DFT results

When the (100) facet of KVO3 (Pbcm) (O-terminated, with O, V and O beneath) is calculated with r²SCAN, the occupied surface-state energy referenced to the valence band top is 0.83 eV and the tensile surface stress τ averaged over in-plane directions is 0.0 N/m. We ran r²SCAN on the (101) facet of SrMgSbF (P4/nmm) (Sr-terminated, with MgF beneath) and found that its occupied surface-state energy referenced to the valence band top is 0.34 eV and its tensile surface stress τ averaged over in-plane directions is 0.1 N/m. We ran r²SCAN on the (110) surface of CaSnO3 (Imma) (ending in half a plane of CaO over O) and found that its occupied surface-state energy referenced to the valence band top is 0.65 eV, its surface LUMO depth below the bulk conduction band minimum is 0.19 eV and its tensile surface stress τ averaged over in-plane directions is 1.1 N/m. We ran r²SCAN on the (100) facet of Mg(NO3)2 (Pa-3) (terminated by a half layer of Mg, with O beneath) and found that its occupied surface-state energy referenced to the valence band top is 0.81 eV, its surface LUMO depth below the bulk conduction band minimum is 0.54 eV and its tensile surface stress τ averaged over in-plane directions is -0.2 N/m.